First-principles data

According to PET-OMAD-S+D3(BJ) (machine-learned potential), the (11-20) surface of trigonal ordered Mg0.5Zn0.5Te (P3m1, No. 156) (film thickness 8.9 Å) has an E_surf of 0.5 J m⁻².
At the GGA-PBE level, the (100) surface of TiMo2RuN2 (Imm2) (8.3 Å film) shows a DOS near EF (about ±0.2 eV) of 0.577 states/eV per atom.
At the GGA-PBEsol level, the (110) surface of fergusonite yttrium niobate (film thickness 9.5 Å) shows an average nearest-neighbour interatomic distance of 1.943 Å, a vertical distance between the film's topmost and bottommost nuclei of 8.534 Å and a shortest nearest-neighbor distance of 1.833 Å.
According to r²SCAN, the (110) surface of CsCl-type cesium iodide (film thickness 6.6 Å) has a computed lowest direct bandgap of 4.152 eV. Experiment gives CsI (B2 (CsCl type), Pm-3m) a band gap of 6.4 eV (at zero pressure).
At the vdW-DF-C09 level, a (100) film of TiIrO4 (approximately 10 Å in thickness, {110}-oriented in the parent tetragonal frame, selenium in place of the outermost oxygen) shows a DOS near EF (about ±0.2 eV) of 0.629 states/eV per atom.
According to GGA-PBEsol, a sheet of W3Te5Se has an average nearest-neighbour interatomic distance of 2.629 Å, a thickness between the outermost atoms of 3.701 Å, a unit-cell parameter a of 5.987 Å, a mean bond length at the Te site for 3-fold coordination of 2.712 Å and a mean bond length at the Se site for 3-fold coordination of 2.525 Å.
At the PBE+D4 level, the (10-10) surface of gallium nitride (GaN) (film thickness 5.6 Å) (remark: doubtful: it includes the strain energy of another functional's geometry) shows an E_surf of 1.9 J m⁻².
At the r²SCAN+D3(BJ) level, In2TeSe (Cm) shows a unit-cell parameter a of 21.40 Å, a lattice parameter b of 4.181 Å, a lattice parameter c of 9.856 Å, a crystal density of 5.519 g cm⁻³, an average nearest-neighbour interatomic distance of 2.712 Å and an angle β between the conventional lattice vectors a and c of 116.8 deg.
At the r²SCAN level, the (111) surface of C (Fd-3m) (10.3 Å film, hydrogen-capped) shows an E_vac − E_VBM of 3.6 eV.
According to PET-MAD-S 1.6+D3(BJ) (machine-learned potential), the (100) surface of monoclinic aluminum niobate (C2/m, No. 12) (film thickness 17.5 Å) has an E_surf of 1.8 J m⁻².
At the revPBE level, the (0001) surface of corundum-type indium oxide (film thickness 12.1 Å) shows a CBM depth below vacuum of 4.8 eV. When In2O3 (Ia-3) is measured, the electron affinity is 4.5 eV.
At the GGA-PBEsol level, the (0001) surface of InAlTe3 (R-3) (19.5 Å film) shows an average nearest-neighbour interatomic distance of 2.798 Å, a vertical distance between the film's topmost and bottommost nuclei of 16.45 Å and a shortest nearest-neighbor distance of 2.766 Å.
At the MS2 level, rhombohedral ordered CrCl1.5Br1.5 (R3, No. 146) (remark: doubtful: it includes the strain energy of another functional's geometry) shows an E_form of -1.2 eV atom⁻¹.
At the GGA-PBE level, L12 scandium trialuminide shows a DOS near EF (about ±0.4 eV) of 0.323 states/eV per atom.
According to MACE-MPA-0 (machine-learned potential), a neutral Cd-on-Ga antisite in MgCdGa4O8 (F-43m) (28-atom cell, from the pure elements) has a ΔEf of 3.4 eV.
According to RPBE, the (11-20) surface of rhombohedral ordered AlP0.5As0.5 (R3m, No. 160) (film thickness 9.9 Å) has an E_vac − E_VBM of 5.4 eV.